Calculated properties

HSE06 gives Gd on the Sr site in SrCuO<sub>2</sub> in Cmcm (substituted fraction x = 1/8) a net spin magnetization integrated over the cell of 12 μB and a maximum local spin moment of 6.936 μB.
EV93 gives the neutral Nb vacancy in LuSi<sub>2</sub>NbO<sub>8</sub> in I-4 (supercell size: 48 atoms) a net spin magnetization integrated over the cell of 5.003 μB and a maximum local spin moment of 0.434 μB.
vdW-DF2 predicts that Mo on the Cd site in stannite Cu<sub>2</sub>CdGeTe<sub>4</sub> (substituted fraction x = 1/5) (remark: doubtful: the moment doesn't fit the electron count, so bands are partly filled on this k-mesh) has a net spin magnetization integrated over the cell of 1.495 μB and a maximum local spin moment of 0.901 μB.
BLYP predicts that a neutral Zr vacancy (site 1 of 2) in La4Zr3O12 in R-3 (38-atom cell) has a net spin magnetization integrated over the cell of 4 μB and a maximum local spin moment of 0.582 μB.
HSE03 predicts that Nb on the Hf site (site 1 of 3) in Hf<sub>3</sub>VS<sub>8</sub> in P2/m (substituted fraction x = 1/6) has a net spin magnetization integrated over the cell of 3 μB and a maximum local spin moment of 1.219 μB.
r2SCAN gives P on the O site (site 1 of 3) in WAlO<sub>4</sub> in C2/m (12.5% P-doped) a net spin magnetization integrated over the cell of 1 μB and a maximum local spin moment of 0.192 μB.
HLE16 predicts that Au on the Zn site in Mg<sub>2</sub>HgZnS<sub>4</sub> in I-42m (substituted fraction x = 1/5) has a net spin magnetization integrated over the cell of 0.998 μB and a maximum local spin moment of 0.207 μB.
r2SCAN+D3(BJ) gives N on the O site (site 1 of 2) in ScGe<sub>2</sub>TaO<sub>8</sub> in I-4m2 (substituted fraction x = 1/32) a net spin magnetization integrated over the cell of 1 μB and a maximum local spin moment of 0.639 μB.
r2SCAN+D3(BJ) predicts that Pt substituting for Ga in beta-GaSe in P63/mmc (1 in 16) (remark: doubtful: the moment doesn't fit the electron count, so bands are partly filled on this k-mesh) has a net spin magnetization integrated over the cell of 0.783 μB and a maximum local spin moment of 0.318 μB.
r2SCAN predicts that the neutral Pb vacancy in Pb<sub>2</sub>HgS<sub>2</sub>I<sub>2</sub> in C2/m (supercell size: 35 atoms) has a net spin magnetization integrated over the cell of 1.978 μB and a maximum local spin moment of 0.314 μB.
r2SCAN+D3(BJ)-ATM predicts that a neutral Al interstitial in In<sub>2</sub>Ga<sub>3</sub>Al<sub>2</sub>Sb<sub>7</sub> in Imm2 (supercell size: 28 atoms) (remark: doubtful) has a net spin magnetization integrated over the cell of 0.097 μB and a maximum local spin moment of 0.017 μB.
BEEF-vdW gives the neutral Se vacancy (next to 1 Sn and 2 Ti) in a sheet of ZrTi<sub>2</sub>Sn<sub>2</sub>Se<sub>10</sub> (supercell size: 30 atoms) a net spin magnetization integrated over the cell of 1.992 μB and a maximum local spin moment of 0.480 μB.
r2SCAN gives selenium incorporated on the chlorine sublattice (Se_{Cl}) in Cl6Fr2Pt in Fm-3m (1/24 substitution) a net spin magnetization integrated over the cell of 1 μB and a maximum local spin moment of 0.515 μB.
LDA+U predicts that Pb on the Li site (site 1 of 2) in hexagonal LiO (substituted fraction x = 1/36) has a net spin magnetization integrated over the cell of 1 μB and a maximum local spin moment of 0.085 μB.
PBEsol+SOC predicts that Cd on the In site in In<sub>2</sub>MnTeO<sub>8</sub> in Cmmm (substituted fraction x = 1/4) has a net spin magnetization integrated over the cell of 4.998 μB, a maximum local spin moment of 2.639 μB and a maximum magnitude of the site-projected orbital moment of 0.019 μB.
rev-vdW-DF2 predicts that Au on the Mg site in MgZn<sub>3</sub>SSe<sub>3</sub> in Cm (substituted fraction x = 1/4) (remark: doubtful) has a net spin magnetization integrated over the cell of 0.329 μB and a maximum local spin moment of 0.077 μB.
r2SCAN gives Cd on the La site in Ba<sub>2</sub>LaTaO<sub>6</sub> in R-3 (substituted fraction x = 1/4) (remark: doubtful) a net spin magnetization integrated over the cell of 1 μB.
r2SCAN predicts that a neutral Cs vacancy in Cs2SrCdCl6 in Fm-3m (30-atom cell) has a net spin magnetization integrated over the cell of 0.998 μB and a maximum local spin moment of 0.074 μB.
r2SCAN predicts that the neutral Rb vacancy in RbCl<sub>2</sub> in I4/mmm (supercell size: 30 atoms) has a net spin magnetization integrated over the cell of 1 μB and a maximum local spin moment of 0.173 μB.
r2SCAN+D3(BJ) predicts that a neutral P vacancy (site 1 of 7) in In3GaAl3P7 in Cm (42-atom cell) (remark: doubtful) has a net spin magnetization integrated over the cell of 1 μB.
r2SCAN+D3(BJ) gives the neutral F vacancy in RhF<sub>3</sub> in Fd-3m (supercell size: 32 atoms) a net spin magnetization integrated over the cell of 1 μB and a maximum local spin moment of 0.325 μB.
r2SCAN predicts that Ti on the Y site in YScCu<sub>2</sub>Te<sub>4</sub> in P2/m (substituted fraction x = 1/4) has a net spin magnetization integrated over the cell of 1 μB and a maximum local spin moment of 1.042 μB.
rVV10 predicts that N on the O site (next to 1 V) in TaV<sub>3</sub>O<sub>10</sub> in P-4m2 (5% N-doped) has a net spin magnetization integrated over the cell of 1 μB and a maximum local spin moment of 0.440 μB.
mBEEF gives the neutral B vacancy in CrGaB<sub>2</sub>O<sub>6</sub> in R-3 (supercell size: 40 atoms) a net spin magnetization integrated over the cell of 9 μB and a maximum local spin moment of 2.927 μB.
r2SCAN+rVV10 gives the neutral Al vacancy (site 1 of 4) in ScAlN<sub>2</sub> in Pm (supercell size: 32 atoms) (remark: doubtful: the run may have ended in a false, metastable or unconverged electronic or spin state) a net spin magnetization integrated over the cell of 3 μB and a maximum local spin moment of 0.620 μB.
r2SCAN gives Sn on the Bi site in BaBi<sub>2</sub>Al<sub>2</sub>O<sub>7</sub> in R32 (substituted fraction x = 1/8) a net spin magnetization integrated over the cell of 1 μB and a maximum local spin moment of 0.116 μB.
r2SCAN predicts that Ga substituting for Zn in Mg2ZnS2Se in Cmc21 (1 in 8) has a net spin magnetization integrated over the cell of 1 μB and a maximum local spin moment of 0.269 μB.
HSEsol predicts that the neutral As vacancy (site 3 of 5) in Ga<sub>2</sub>Al<sub>6</sub>As<sub>5</sub>Sb<sub>3</sub> in Cm (supercell size: 32 atoms) (remark: doubtful) has a net spin magnetization integrated over the cell of 0.000 μB and a maximum local spin moment of 0.000 μB.
PBEsol gives the neutral Cl vacancy in double perovskite Cs<sub>2</sub>NaYCl<sub>6</sub> (supercell size: 30 atoms) a net spin magnetization integrated over the cell of 1 μB and a maximum local spin moment of 0.120 μB.
optPBE-vdW predicts that N on the O site (next to 1 Mg and 3 Sn) in MgSnO<sub>2</sub> in Ama2 (substituted fraction x = 1/16) has a net spin magnetization integrated over the cell of 1 μB and a maximum local spin moment of 0.208 μB.
r2SCAN predicts that Au on the Mg site in MgZn<sub>2</sub>WN<sub>4</sub> in I-42m (substituted fraction x = 1/5) has a net spin magnetization integrated over the cell of 1 μB and a maximum local spin moment of 0.307 μB.
r2SCAN gives Cr on the vanadium site in Li<sub>3</sub>VOF<sub>5</sub> in P1 (substituted fraction x = 1/4) a net spin magnetization integrated over the cell of 5 μB and a maximum local spin moment of 1.728 μB.